First-principles data

crystal, symmetry, case, theory, remark, substitution energy E_sub [eV]
rhombohedral Ni2AuSn4, "R-3m, no. 166", "indium dopant on a gold site, 1 in 4", optB88-vdW, doubtful: it includes the strain energy of another functional's geometry, 0.46
A15 Cr3Rh, -, "nickel dopant on a rhodium site, 1 in 8", rev-vdW-DF2, doubtful: it includes the strain energy of another functional's geometry, -0.07
cubic Laves phase TiCo2, -, "yttrium dopant on a titanium site, 1 in 8", DFT (r2SCAN), -, 0.92
hexagonal Zr2Se, "P63/mmc, no. 194", "chlorine dopant on a selenium site, 1 in 8", PET-OMat-S (machine-learned potential), -, 0.58
triclinic In2Ga5P6As, "P1, no. 1", "aluminum dopant on an indium site (next to 2 As and 2 P), 1 in 4", hybrid DFT (HSE06), -, -0.85
orthorhombic Cd2ZnO3, "Imm2, no. 44", "gallium dopant on a cadmium site, 1 in 10", hybrid DFT (HSE06), -, -1.96
RaAs3, C2/m, "La substituting for Ra, 1 in 8", hybrid DFT (HSE06), doubtful: it includes the strain energy of another functional's geometry, -0.04
orthorhombic CrAl2, "Cmcm, no. 63", "tin dopant on an aluminum site (next to 8 Al and 6 Cr), 1 in 32", r²SCAN+rVV10, doubtful: it includes the strain energy of another functional's geometry, 1.24
orthorhombic In3Ga2AlAs6, "Pmm2, no. 25", "silicon dopant on a gallium site, 1 in 4", DFT (PBEsol), doubtful, 1.07
monoclinic ordered TiS0.5Te1.5, "Pm, no. 6", "antimony dopant on a tellurium site (site 2 of 3), 1 in 12", vdW-DF-cx, doubtful: it includes the strain energy of another functional's geometry, 1.04
monoclinic ordered Si3.5Ge2.5C, "C2, no. 5", "gallium dopant on a silicon site (site 4 of 4), 1 in 21", DFT (PBEsol), -, 0.48
trigonal palladium ditelluride, "P-3m1, no. 164", "chlorine dopant on a tellurium site, 1 in 36", DFT (PBEsol), -, -0.06
tetragonal K5HBr4, "I4/mmm, no. 139", "rubidium dopant on a potassium site (next to 6 Br), 1 in 15", AM05, -, -0.01
monoclinic SnGe9Si2, "Cm, no. 8", "bismuth dopant on a germanium site (site 4 of 9), 1 in 27", MS-PBEl, doubtful: it includes the strain energy of another functional's geometry, 1.41
Nb3Ir, Pm-3n, "Al substituting for Ir, 1 in 8", hybrid DFT (HSE06), -, 1.41
tetragonal Hf2MnB2, "P4/mbm, no. 127", "rhenium dopant on a manganese site, 1 in 6", hybrid DFT (HSE06), -, -2.10
Ca2Al2O5, Ima2, "Ta substituting for Ca, 1 in 8", hybrid DFT (HSE06), -, 6.18
fluorite-type PtAl2, Fm-3m, "Ir substituting for Pt, 1 in 8", SevenNet-0 (machine-learned potential), -, 0.55
hexagonal Ba5Ag3, "P63/mcm, no. 193", "calcium dopant on a barium site (14-fold site), 1 in 20", DFT (PBEsol), -, -0.07
orthorhombic ordered Ta0.5Nb0.5MoS4, "Pmm2, no. 25", "bismuth dopant on a niobium site, 1 in 4", vdW-DF-cx, doubtful: it includes the strain energy of another functional's geometry, 4.95
rhombohedral GeSiC3, "R-3m, no. 166", "aluminum dopant on a silicon site, 1 in 8", DFT (r2SCAN), -, 0.71
cubic Ti3Zn3N, "Fd-3m, no. 227", "molybdenum dopant on a titanium site, 1 in 12", r²SCAN+SOC, -, 0.94
hexagonal Ti2AlN, "P63/mmc, no. 194", "lead dopant on a titanium site, 1 in 16", DFT (r2SCAN), -, 5.13
tetragonal RhSn2, "I4/mcm, no. 140", "niobium dopant on a rhodium site, 1 in 8", WC, doubtful: it includes the strain energy of another functional's geometry, 1.16
Mg3Au, P63cm, "In substituting for Au, 1 in 6", TM, doubtful: it includes the strain energy of another functional's geometry, 1.11
mitrofanovite Pt3Te4, "R-3m, no. 166", "cobalt dopant on a platinum site (next to 3 Pt and 3 Te), 1 in 12", DFT (r2SCAN), -, 1.30
orthorhombic LuSBr, "Pmmn, no. 59", "selenium dopant on a sulfur site, 1 in 8", DFT (LDA), doubtful: it includes the strain energy of another functional's geometry, 0.67
monoclinic CaNi4Ga8, "C2/m, no. 12", "aluminum dopant on a nickel site, 1 in 8", BEEF-vdW, doubtful: it includes the strain energy of another functional's geometry, 0.83
cubic Ti2FeIr, "Fm-3m, no. 225", "ruthenium dopant on an iron site, 1 in 8", DFT (PBEsol), -, -0.52
monoclinic TiGeN2O, "Cc, no. 9", "gallium dopant on a germanium site, 1 in 6", MACE-MPA-0 (machine-learned potential), -, -0.45
Ga7As4Sb3, P1, "Ge substituting for Sb (site 1 of 3), 1 in 6", r²SCAN+SOC, doubtful: it includes the strain energy of another functional's geometry, 0.60
tetragonal Ca2ZnNAs, "P4/mmm, no. 123", "antimony dopant on an arsenic site, 1 in 6", PET-OMat-S (machine-learned potential), -, 0.38